DFT results

With DD-r²SCAN, we obtain for Mo on Si's site in 3C-SiC [F-43m] (net spin 1 μB at charge +1 and 2 μB at charge 0) (remark: such values missed their lab check) a vertical emission energy for recombination of a conduction band electron with the defect in charge state +1 of 0.95 eV, a vertical photoionisation energy for electron release from charge state 0 of 1.62 eV, a classical (Franck-Condon) emission energy for radiative hole capture at charge 0 of 0.99 eV and a vertical optical transition energy for hole ionization at q = +1 of 1.65 eV.